With r²SCAN+rVV10//rev-vdW-DF2, we obtain for the reaction Ni(Me-amd)2(g) + 5 AlH3(N(CH3)3)(g) → NiAl3(s) + 2 AlH2(Me-amd)(g) + 5 N(CH3)3(g) + 11/2 H2(g) (Me-amd: N,N'-dimethylacetamidinate) (remark: this method missed its lab check, putting depositions too far uphill) a Gibbs reaction energy at 200 °C, all gases at 1 bar each of -7.81 eV, a Gibbs reaction energy at 300 °C, all gases at 1 bar each of -8.61 eV and a Gibbs reaction energy at 400 °C, all gases at 1 bar each of -9.42 eV.